According to r²SCAN, a (110) slab of YMoN₃ [No. 15] has a surface energy of 1.16 J/m2. At the r²SCAN level, the (110) surface of ScSnSbO6 [P42nm] shows a surface energy of 1.28 J/m2. At the r²SCAN+rVV10 level, a (103) slab of TiZnSb₂ [No. 122] (remark: perhaps lowered by a distortion) shows a surface energy of 0.25 J/m2. At the r²SCAN+rVV10 level, a (10-14) slab of ordered InSe₀.₅S₀.₅ [No. 156] (remark: perhaps lowered by a distortion) shows a surface energy of 0.25 J/m2.